Task: estimate the PBE+D3(BJ) result for SnSeTe (P3m1, trigonal).
Answer: mean density of states in a window of roughly ±0.2 eV centred on E_F 0.460 states/eV per atom and avg. Fermi velocity v_F 5.962 10⁵ m/s

Q: What does rSCAN give for niobium arsenide (Nb2As3) (C2/m, monoclinic) (on the lattice of W2As3) (remark: doubtful: the average over energy may be far from the value at the Fermi level itself, and can even change the other way)?
A: The mean density of states in a window of roughly ±0.2 eV centred on E_F is 0.447 states/eV per atom.

Q: What does PBE give for Ni2AuSn (P4/mmm) (+3.6% biaxial strain in the (001) plane, other dimensions held)?
A: The mean density of states in a window of roughly ±0.2 eV centred on E_F is 0.650 states/eV per atom, the avg. Fermi velocity v_F is 3.494 10⁵ m/s, the strain energy E_s is 33.03 meV/atom and the half-trace of the in-plane stress tensor (compression negative) is 8.851 GPa.

Q: What does PBE give for LaCeH6 (R-3m) (+3% biaxial strain in the (11-20) plane) (remark: doubtful)?
A: The mean density of states in a window of roughly ±0.2 eV centred on E_F is 0.890 states/eV per atom.